Calculated properties

When Rb2LiSbBr6 in Fm-3m is calculated with r2SCAN+rVV10, the energy above hull is 27 meV/atom, the cohesive energy is 2.92 eV/atom, the density is 4.01 g/cm³ and the formation energy with spin-orbit coupling is -1.417 eV/atom. We ran DFT (r2SCAN) on CaZnGa in P6_3/mmc and found that its electrons per atom (filled shells, Zn 3d) is 10, its band centre from the Fermi level (filled shells, Zn 3d) is -7.43 eV, its electrons per atom (filled shells, Ga 4s) is 1.6, its band centre from the Fermi level (filled shells, Ga 4s) is -6.25 eV, its electrons per atom (filled shells, Ga 4p) is 3.4 and its band centre from the Fermi level (filled shells, Ga 4p) is -1.93 eV. We ran DFT (r2SCAN) on 193Ir Mössbauer spectroscopy of Nb12Rh3Ir in Pmmm and found that its isomer shift against Ir metal (Ir) is 1.70 mm/s. When UPdGa5 in P4/mmm is calculated with DFT (r2SCAN), the net moment is 0.0 μB/atom. We ran r2SCAN+rVV10 on C14H14Br4O5 in P-1 and found that its distance to the next valence band is 0.01 eV. We ran hybrid DFT (HSE06) on SrAuTeO6 in C2 and found that its calculated band gap is 2.0 eV. We ran DFT (r2SCAN) on ordered VW0.8Mo0.2 in P4/mmm and found that its field gradient Vzz (Mo) is -1.20 ×10²¹ V/m², its field gradient's asymmetry (Mo) is 0.00, its quadrupole coupling size (Mo) is 0.636 MHz and its highest NQR line (Mo) is 0.191 MHz. We ran DFT (r2SCAN) on BaRh3As2 in C2/m (remark: metallic, and in good metals electrons carry most of the heat) and found that its bulk over shear modulus is 2.32, its longitudinal sound speed is 4.13 km/s, its transverse sound speed is 2.16 km/s, its mean sound speed is 2.42 km/s, its Debye temperature is 266 K and its minimum lattice thermal conductivity is 0.64 W/(m K). We ran DFT (r2SCAN) on TaCr2 in P6_3/mmc (remark: metallic, and in good metals electrons carry most of the heat) and found that its bulk over shear modulus is 2.96, its longitudinal sound speed is 5.72 km/s, its transverse sound speed is 2.76 km/s, its mean sound speed is 3.10 km/s, its Debye temperature is 386 K and its minimum lattice thermal conductivity is 1.1 W/(m K). We ran DFT (r2SCAN) on Ba3CaSb2O9 in P-3m1 and found that its electron mass (in the ab plane) is 0.28 m_e and its electron mass (along c) is 0.49 m_e. When Na2Y2PaS6 in C2/m is calculated with r2SCAN+rVV10, the volume is 25 Å³/atom. When Na2UHfN4 in P2/m is calculated with DFT (r2SCAN), the distance to the next valence band is 0.54 eV. We ran r2SCAN+rVV10 on CsInP in C2/m and found that its electron density of states mass is 1.0 m_e, its effective density of conduction states at 300 K is 2.6e+19 per cm³, its distance to the next conduction band is 0.70 eV, its hole mass is 0.98 m_e, its hole density of states mass is 2.0 m_e and its effective density of valence states at 300 K is 7.2e+19 per cm³. We ran r2SCAN+rVV10 on C24H26N6O4 in P-1 and found that its mean Bader basin volume (C) is 8.9 Å³, its mean Bader basin volume (H) is 5.7 Å³, its mean Bader basin volume (O) is 17.8 Å³ and its mean Bader basin volume (N) is 13.3 Å³. When Ca2Pd3ZnGe4 in P-4m2 is calculated with DFT (r2SCAN), the reflectance (450 nm) is 38 %, the reflectance (550 nm) is 60 %, the reflectance (633 nm) is 68 % and the reflectance (650 nm) is 69 %. We ran DFT (r2SCAN) on LiZnAcF6 in P312 and found that its electron mass (in the ab plane) is 0.52 m_e and its electron mass (along c) is 0.51 m_e. When 155Gd Mössbauer spectroscopy of NaGd2F7 in R-3m is calculated with DFT (r2SCAN), the isomer shift against a source in SmPd3 (Gd) is 0.61 mm/s, the quadrupole coupling (Gd) is -7.19 mm/s, the field gradient Vzz (Gd) is -16.3 ×10²¹ V/m² and the field gradient's asymmetry (Gd) is 0.00. When K2Mn3(HPO3)4 in R-3m is calculated with r2SCAN+U, the mean Bader charge (K) is 0.88 e, the mean Bader charge (Mn) is 1.60 e, the mean Bader charge (H) is -0.59 e, the mean Bader charge (P) is 3.66 e and the mean Bader charge (O) is -1.57 e. We ran DFT (r2SCAN) on Ag3Pd3IrO8 in C2/m and found that its mean Bader basin volume (Ag) is 18.9 Å³, its mean Bader basin volume (Pd) is 15.5 Å³, its mean Bader basin volume (Ir) is 11.2 Å³ and its mean Bader basin volume (O) is 11.1 Å³. When Pb8Fe3F24 in P-1 is calculated with r2SCAN+U, the energy of formation is -2.6 eV/atom. We ran DFT (r2SCAN) on silver(I) selenite in P2_1/c and found that its mean Bader charge (Ag) is 0.67 e, its mean Bader charge (Se) is 2.00 e and its mean Bader charge (O) is -1.11 e. We ran DFT (r2SCAN) on Ba2Ir2Sn2B in C2/m and found that its unscreened plasma energy of free electrons is 2.58 eV, its least unscreened plasma energy over polarisations is 1.62 eV, its lowest plasmon is 11.20 eV, its sunlight absorbed by an opaque piece is 55 %, its daylight through a 10 nm film is 37 % and its width of hyperbolic range is 0.00 eV. When TiRhCuZn in I-4m2 is calculated with DFT (r2SCAN), the nearest neighbours (Rh–Zn) is 2.65 Å, the nearest neighbours (Ti–Cu) is 2.65 Å and the nearest neighbours (Ti–Rh) is 2.65 Å. When BiScGeO5 in C2/c is calculated with DFT (r2SCAN), the energy above hull is 45 meV/atom, the cohesive energy is 5.34 eV/atom, the density is 6.36 g/cm³ and the formation energy with spin-orbit coupling is -2.227 eV/atom.